Simulation summary

PBEsol predicts that the (100) facet of orthorhombic UFe2CSi [#63] (7.3 Å film) has a surface energy of 2.8 J/m2.
HSE06 gives the (100) facet of tetragonal lead diselenide (PbSe2) [#140] (6.4 Å film) a calculated band gap of 0.4 eV.
HISS gives the (110) facet of tetragonal V5Al4 [#139] (6.1 Å film) a work function of 4.6 eV.
HSE06 predicts that monoclinic BeGaSiN3 [#9] has a mean electron effective mass of 0.37 m_e.
r2SCAN predicts that the (001) surface of Rh5Pt4 [I4/mmm] (3.8 Å film) has a mean distance to the nearest neighbour of 2.615 Å, a distance between the film's outermost nuclei of 1.841 Å and a shortest distance between two atoms of 2.578 Å.
HSE06 gives AgHS [C2/m] a calculated widest gap near the Fermi level of 1.676 eV and a calculated gap between filled and empty levels of 1.676 eV.
PBEsol predicts that the (100) facet of tetragonal LaRuIrB2 [#119] (3.9 Å film) has a calculated band gap of 0.0 eV.
r2SCAN predicts that In substituting for Ru in RuSn2 [I4/mcm] (1 in 8) has a substitution energy of 0.5 eV.
r2SCAN predicts that substitutional arsenic on the sulfur site (As(S)) (site 1 of 6) in monoclinic CdZn7S6Se2 [#8] (1 in 12) (remark: doubtful) has a net spin moment of the cell of 0.333 μB and a largest spin moment on one atom of 0.108 μB.
HSE06 predicts that Zn substituting for Au (site 2 of 3) in La2Au4Ga3Al [C222] (1 in 12) has a substitution energy of 0.3 eV.
HSE06 gives the (11-20) facet of hexagonal BaCeN2 [#194] (9.1 Å film) an ionization energy of 2.0 eV.
PBEsol predicts that the neutral copper vacancy (V(Cu)) in cubic MgCu6O8 [#225] (30-atom cell) has a density of states within about 0.4 eV of the Fermi level of 0.447 states/eV per atom.
SCAN+rVV10 predicts that tetragonal Mg4SeSTe2 [#82] has a hole mass (harmonic mean over directions) of 0.756 m_e and an energy of mixing from Mg2SeTe and Mg2STe in the I-42d structure of 0.939 meV/atom.
PBEsol gives the (110) facet of tetragonal RhZn8 [#139] (11.5 Å film) a surface energy of 1.3 J/m2.
rVV10 predicts that rhombohedral Sb2STe2 [#166] has a shear modulus (Hill average) of 20.58 GPa, a Young's modulus (Hill average) of 51.80 GPa, an elastic constant C11 of 80.14 GPa, an elastic constant C12 of 21.87 GPa, an elastic constant C13 of 22.79 GPa and an elastic constant C33 of 41.64 GPa.
optB86b-vdW predicts that the neutral tantalum vacancy (V(Ta)) in cubic Ta2CrFe [#225] (32-atom cell) (remark: doubtful) has a net spin moment of the cell of 0.013 μB.